Task: estimate the r2SCAN on HSE06 geometries result for substitutional C on the Si site complexed with substitutional Al on the Si site in low quartz (SiO₂) (charge +1, spin 1, about C1 symmetry, nucleus: O with 1 Si at 1.60 Å and 1 Al at 1.68 Å, 5.17 Å from the atom with the most spin) (remark: in a test radical the isotropic part was over 25% off the all-electron value).
Answer: isotropic ¹⁷O hyperfine constant A_iso -5.96 MHz and anisotropic ¹⁷O hyperfine coupling constant b (A∥ = a + 2b) -9.41 MHz